DFT results

r²SCAN+rVV10 run on CsCu3S2 in P-3m1, No. 164, absolute temperature 300 K finished: phonon frequency at 50% of cumulative κ_lat (grain size 100 nm) = 41 cm-1, phonon frequency at 90% of cumulative κ_lat (grain size 100 nm) = 83 cm-1
r²SCAN+U run on MnV2TeO7 in P-1, at 300 K finished: median mean free path of heat carriers = 61 nm, median group velocity of heat-carrying phonons = 2.7 km/s, median τ of heat-carrying phonons = 17 ps
HSE06 with spin–orbit coupling run on BaHfSi3O9 in P-6c2, holes finished: absolute Seebeck coefficient S(T = 600 K) at doping level N = 1e+18 cm⁻³ = 764 μV/K, absolute Seebeck coefficient S(T = 600 K) at doping level N = 1e+19 cm⁻³ = 565 μV/K, absolute Seebeck coefficient S(T = 600 K) at doping level N = 1e+20 cm⁻³ = 367 μV/K, absolute Seebeck coefficient S(T = 600 K) at doping level N = 1e+21 cm⁻³ = 172 μV/K
HSE06 with spin–orbit coupling run on As2Se3 in C2/m, No. 12, valence-band holes finished: absolute Seebeck coefficient S(T = 600 K) at doping level N = 1e+18 cm⁻³ = 688 μV/K, absolute Seebeck coefficient S(T = 600 K) at doping level N = 1e+19 cm⁻³ = 490 μV/K, absolute Seebeck coefficient S(T = 600 K) at doping level N = 1e+20 cm⁻³ = 294 μV/K, absolute Seebeck coefficient S(T = 600 K) at doping level N = 1e+21 cm⁻³ = 105 μV/K